DFT (PBEsol) gives a neutral Al interstitial (Al(i)) in Mn2Al3Si2 (space group Cm) (35-atom cell, from the pure elements) a defect formation energy of 0.45 eV.
hybrid DFT (HSE06) predicts that a neutral vanadium vacancy defect (Va(V)) in Nb4VN5 (space group P-6m2) (40-atom cell, from the pure elements) (remark: doubtful: it includes the strain energy of another functional's geometry) has a defect formation energy of 3.99 eV.
DFT (r2SCAN) gives a neutral Sb vacancy defect (VSb) (site 5 of 8) in In5Al3Sb8 (space group Cm) (48-atom cell, from the pure elements) (remark: doubtful) a defect formation energy of 2.63 eV.
DFT (r2SCAN) gives a neutral H vacancy in CsAsH (space group C2/m) (54-atom cell, from the pure elements) a defect formation energy of 0.50 eV.
AM05 predicts that a neutral O vacancy defect (VO) (next to 2 Hf and 1 Nb) in TiHf2NbO8 (space group Cmmm) (24-atom cell, from the pure elements) (remark: doubtful: it includes the strain energy of another functional's geometry) has a defect formation energy of 6.55 eV.
SevenNet-l3i5 (machine-learned potential) predicts that neutral antisite Al on the Mo sublattice (AlMo) in WMo2Al (space group Fm-3m) (32-atom cell, from the pure elements) has a defect formation energy of 0.07 eV.
hybrid DFT (HSE06) predicts that neutral antisite Co on the Si sublattice (CoSi) in Sc2CoSi2 (space group P4/mbm) (30-atom cell, from the pure elements) (remark: doubtful: it includes the strain energy of another functional's geometry) has a defect formation energy of -0.45 eV.
DFT (PBEsol) predicts that a neutral Ir vacancy defect (VIr) (site 4 of 5) in RuIr (space group Cm) (30-atom cell, Ir-rich) has a defect formation energy of 2.67 eV.
BEEF-vdW gives neutral antisite Cu on the Se sublattice (CuSe) (3-fold site) in Pt4CuSe8 (space group R-3m) (26-atom cell, from the pure elements) (remark: doubtful: it includes the strain energy of another functional's geometry) a defect formation energy of 1.79 eV.
DFT (PBEsol) gives a neutral Ga vacancy defect (VGa) (site 2 of 5) in Ga5N4P (space group R3m) (30-atom cell, from the pure elements) a defect formation energy of 5.79 eV.
BEEF-vdW predicts that a neutral Ga vacancy defect (VGa) (site 1 of 3) in Y2RuPt3Ga4 (space group P-4m2) (30-atom cell, from the pure elements) (remark: doubtful: it includes the strain energy of another functional's geometry) has a defect formation energy of 0.54 eV.
DFT (r2SCAN) predicts that a neutral N vacancy defect (VN) (site 2 of 4) in Zr8CN7 (space group P4/mmm) (32-atom cell, from the pure elements) has a defect formation energy of 3.75 eV.